Calculated properties

OH-terminated α-cristobalite SiO2(101) with 4.9 single Si-OH groups per nm², band of the Si-O stretch of O bonded to Hf and Si (mixed with the Hf-O stretch of O bonded to Hf and Si; one mode per cell) at the reacting site before the step O-HfCl3* + Me2NNH2 → O-HfCl2(NHNMe2)* + HCl (earlier: HfCl4 binds at O-H and loses Cl as HCl), A_cell = 1.6 nm² by PBEsol => average length of the stretching bonds 1.629 angstrom